DFT results

NiGeO3 (R-3) | DFT-r2SCAN | volume per atom 9.6 Å3/atom
orthorhombic Al2B2Fe3 (Cmmm, orthorhombic) | DFT-r2SCAN (remark: the magnetic order is undecided) | magnetization M 0.00 Bohr magnetons per atom
cubic Cu6InO8 (Fm-3m, cubic) | DFT-r2SCAN | calculated density 5.42 g/cm³ | formation energy with respect to competing phases 15 meV atom⁻¹ | energy of cohesion 4.15 eV/atom | density of states at the Fermi level 0.15 per eV per atom
6H-A Ba3NiO9Sb2 | DFT-r2SCAN | incompressibility 117 GPa